crystal & symmetry & functional & result \\
\hline
Y2Pt & Pnma & DFT (r2SCAN) & average Y Bader charge 1.50 e; average Pt Bader charge -2.99 e \\
Rb$_{4}$Au$_{7}$Sn$_{2}$ & R-3m, no. 166 & DFT (r2SCAN) & average Rb Bader charge 0.79 e; average Au Bader charge -0.55 e; average Sn Bader charge 0.35 e \\
TlMnSnBr$_{5}$ & C2/c, no. 15 & r2SCAN+U+rVV10 & average Tl Bader charge 0.73 e; average Mn Bader charge 1.31 e; average Sn Bader charge 1.22 e; average Br Bader charge -0.65 e \\
Li3Pt2As & I41/amd & DFT (r2SCAN) & average Li Bader charge 0.86 e; average Pt Bader charge -1.05 e; average As Bader charge -0.47 e \\